First-principles data

DFT (PBEsol) gives HfZr2NbO8 [Pmm2] ((001) plane strained biaxially by +1%) (remark: doubtful) a N(E) within ~0.4 eV of E_F of 0.252 states/eV per atom.
DFT (PBE) gives FeNi4 [C2/m] (+0.8% [100] uniaxial strain) a N(E) within ~0.2 eV of E_F of 1.266 states/eV per atom, a spin polarization near E_F of -73.70 %, a largest on-site spin moment of 2.710 μ_B, a strain energy per atom of 0.577 meV per atom and a uniaxial stress (tension positive) of 2.264 GPa.
PBE0@PBE predicts that Li2BiAsSnS6 [P3] has a calculated smallest valence-to-conduction band gap at the same k-point of 2.659 eV.
PET-OMAD-S (machine-learned potential) predicts that Li6InAuS4 [R-3] has a bulk modulus B_0 of 28 GPa.
HSE06+D3(BJ) predicts that a 2D slab of BiAsN2F2 has a calculated smallest valence-to-conduction band gap at the same k-point of 3.504 eV.
DFT (PBE) gives thortveitite-type Cd2As2O7 ((001) plane strained biaxially by +0.75%) a longest center-to-vertex distance in the O coordination polyhedron of 1.766 angstrom and an out-of-plane strain normal to (001) of -0.918 %.
DFT (PBEsol) predicts that TiSi2O6 [C222] (remark: doubtful) has an electron effective mass of 3.11 m₀.
PET-OMAD-S (machine-learned potential) gives HfZrCN [P4/mmm] an elastic constant C44 of 127.5 GPa, a Poisson's ratio (Voigt–Reuss–Hill average) of 0.226, an isotropic aggregate V_P of 6.622 km s⁻¹, a polycrystalline shear wave velocity of 3.939 km s⁻¹ and a Debye characteristic temperature from elastic data of 567.0 K.